Within HSE06 on r2SCAN geometries, a Zn atom (neighbours O at 1.96, 1.98, 1.99 and 2.02 Å; nearest metal Zn at 2.91 Å; 2.9 Å from the defect) at interstitial H (charge 0; as H on metal; nearest metals Zn at 1.6 Å, Zn at 1.7 Å, Ga at 2.6 Å, Zn at 2.7 Å and Zn at 2.9 Å) in amorphous Ga-Zn-O with Ga:Zn = 1:2 (remark: a learned potential made the glass; the structure isn't a minimum in HSE06; the isotropic part lacks core polarization; this form is never the stable one in HSE06) is found to have an isotropic HFCC of ⁶⁷Zn of -8.5 MHz, a ⁶⁷Zn hyperfine coupling Axx (smallest-magnitude principal value) of -8.0 MHz, an intermediate-magnitude principal component of the zinc-67 hyperfine interaction of -8.5 MHz and a largest-magnitude ⁶⁷Zn A-tensor principal component of -9.1 MHz.

A vacancy of Ti in rutile TiO2 [P42/mnm] (charge -3, spin 1/2, about C1 symmetry, nucleus: O with 2 Ti at 1.75 to 1.85 Å, 2.8 Å from the atom with the most spin) was studied in r2SCAN on HSE06 geometries (remark: this charge is never the stable one; in a test radical the isotropic part was over 25% off the all-electron value), where its a_iso(¹⁷O) equals -5.57 MHz and its electron–nuclear dipolar coupling constant T for ¹⁷O (A∥ = A_iso + 2T) equals -4.28 MHz.